DFT results

Ru2VO4F2 (C2/m) / r²SCAN+U / D_calc: 5.41 g/cm^3 / energy above the convex hull of competing phases: 310 meV per atom / density of states at the Fermi level: 0.56 per eV per atom
monoclinic Sr₅GeP₂ (P2₁/c) / r2SCAN / D_calc: 3.59 g/cm^3 / energy above the convex hull of competing phases: 18 meV per atom / atomisation energy per atom: 3.47 eV/atom
monoclinic Sc₂S₅ (Cc) / r²SCAN+rVV10 / D_calc: 2.78 g/cm^3 / energy above the convex hull of competing phases: 201 meV per atom / atomisation energy per atom: 4.78 eV/atom
triclinic AuScHfO₅ (P1) / r2SCAN / D_calc: 7.85 g/cm^3 / atomisation energy per atom: 6.16 eV/atom
rhombohedral La₂Sn₂O₅ (R-3m) / r²SCAN+rVV10 / D_calc: 5.97 g/cm^3 / energy above the convex hull of competing phases: 353 meV per atom / atomisation energy per atom: 5.74 eV/atom
rhombohedral AgSbTe₃ (R-3m) / r²SCAN+rVV10 / D_calc: 7.17 g/cm^3 / energy above the convex hull of competing phases: 46 meV per atom / atomisation energy per atom: 2.74 eV/atom / density of states at the Fermi level: 0.49 per eV per atom
La3MoAs5 (Pcca) / r²SCAN+rVV10 / D_calc: 6.26 g/cm^3 / energy above the convex hull of competing phases: 100 meV per atom / atomisation energy per atom: 5.00 eV/atom / density of states at the Fermi level: 0.17 per eV per atom
Ba2NiPdO5 (P-1) / r2SCAN / D_calc: 5.98 g/cm^3 / energy above the convex hull of competing phases: 41 meV per atom / atomisation energy per atom: 4.86 eV/atom
triclinic Na₂Ca₆Mg₃MnIr₄O₂₄ (P-1) / r2SCAN / D_calc: 5.81 g/cm^3 / energy above the convex hull of competing phases: 30 meV per atom / atomisation energy per atom: 5.08 eV/atom
triclinic SbCN₂S₂F₆ (P-1) / r²SCAN+rVV10 / D_calc: 3.17 g/cm^3 / energy above the convex hull of competing phases: 103 meV per atom / atomisation energy per atom: 3.98 eV/atom
NiZrWN4 (P1) / r2SCAN / D_calc: 7.62 g/cm^3 / atomisation energy per atom: 6.07 eV/atom
monoclinic HfWO₄ (P2₁/c), no spin / r2SCAN / D_calc: 10.11 g/cm^3 / atomisation energy per atom: 7.21 eV/atom / density of states at the Fermi level: 0.068 per eV per atom
tetragonal Rb₃NiO₂ (P4₁2₁2) / r2SCAN / D_calc: 4.03 g/cm^3 / energy above the convex hull of competing phases: -26 meV per atom / atomisation energy per atom: 3.21 eV/atom
triclinic Mg₃Mo (P-1) / r2SCAN / D_calc: 3.38 g/cm^3 / energy above the convex hull of competing phases: 67 meV per atom / atomisation energy per atom: 2.62 eV/atom / density of states at the Fermi level: 0.43 per eV per atom
ZrFeBi (F-43m) / r2SCAN / D_calc: 9.41 g/cm^3 / energy above the convex hull of competing phases: 205 meV per atom / atomisation energy per atom: 4.33 eV/atom / density of states at the Fermi level: 0.44 per eV per atom
hexagonal YMnCo₂B₂ (P6/mmm) / r2SCAN / D_calc: 7.00 g/cm^3 / energy above the convex hull of competing phases: 120 meV per atom / atomisation energy per atom: 5.21 eV/atom / density of states at the Fermi level: 0.35 per eV per atom
tetragonal WMn₃Al₄Si₄ (P4/mmm) / r2SCAN / D_calc: 6.12 g/cm^3 / energy above the convex hull of competing phases: 46 meV per atom / atomisation energy per atom: 4.48 eV/atom / density of states at the Fermi level: 0.13 per eV per atom
orthorhombic CoZnB (Pnma) / r2SCAN / D_calc: 7.78 g/cm^3 / energy above the convex hull of competing phases: 224 meV per atom / atomisation energy per atom: 4.10 eV/atom / density of states at the Fermi level: 0.19 per eV per atom
hexagonal MgBeTe₂ (P6₃mc) / r²SCAN+rVV10 / D_calc: 4.74 g/cm^3 / energy above the convex hull of competing phases: 140 meV per atom / atomisation energy per atom: 3.28 eV/atom
SrTiO2 (Cmcm) / r²SCAN+U / D_calc: 4.44 g/cm^3 / energy above the convex hull of competing phases: 191 meV per atom
Mn4AlW2SiO12 (P-1) / r²SCAN+U / D_calc: 6.91 g/cm^3
BaMo4Sb12 (Im-3) / r2SCAN / D_calc: 7.12 g/cm^3 / energy above the convex hull of competing phases: 128 meV per atom / atomisation energy per atom: 3.28 eV/atom / density of states at the Fermi level: 0.28 per eV per atom
Hf2GeO2 (Cmcm) / r2SCAN / D_calc: 10.98 g/cm^3 / energy above the convex hull of competing phases: 83 meV per atom / atomisation energy per atom: 6.93 eV/atom / density of states at the Fermi level: 0.10 per eV per atom
AgBi2SbO6 (Pbcn) / r²SCAN+rVV10 / D_calc: 8.32 g/cm^3 / energy above the convex hull of competing phases: 5 meV per atom / atomisation energy per atom: 4.13 eV/atom
triclinic CaCoCrVSe₆ (P-1) / r2SCAN / D_calc: 5.24 g/cm^3 / energy above the convex hull of competing phases: 71 meV per atom / atomisation energy per atom: 3.97 eV/atom / density of states at the Fermi level: 0.09 per eV per atom
orthorhombic Na₃AgPdPtSe₄ (Pmn2₁) / r²SCAN+rVV10 / D_calc: 6.19 g/cm^3 / energy above the convex hull of competing phases: 23 meV per atom / atomisation energy per atom: 3.54 eV/atom
Pa2GeS (P63/mmc) / r2SCAN / D_calc: 10.16 g/cm^3 / energy above the convex hull of competing phases: 118 meV per atom / atomisation energy per atom: 5.94 eV/atom / density of states at the Fermi level: 1.28 per eV per atom
trigonal MoSeS (P-3m1) / r²SCAN+rVV10 / D_calc: 5.87 g/cm^3 / energy above the convex hull of competing phases: 16 meV per atom / atomisation energy per atom: 4.78 eV/atom
Nb12CrGa5C6 (Amm2) / r2SCAN / D_calc: 7.57 g/cm^3 / energy above the convex hull of competing phases: 44 meV per atom / atomisation energy per atom: 6.40 eV/atom / density of states at the Fermi level: 0.41 per eV per atom
orthorhombic Y₂MgTe₄ (C222), no spin / r²SCAN+rVV10 / D_calc: 5.27 g/cm^3 / atomisation energy per atom: 4.41 eV/atom
orthorhombic YMnC₂ (Amm2) / r2SCAN / D_calc: 5.45 g/cm^3 / energy above the convex hull of competing phases: -16 meV per atom / atomisation energy per atom: 6.00 eV/atom / density of states at the Fermi level: 0.30 per eV per atom
Sm2Nb2O7 (Fd-3m) / r2SCAN / D_calc: 6.95 g/cm^3 / energy above the convex hull of competing phases: 75 meV per atom / density of states at the Fermi level: 0.03 per eV per atom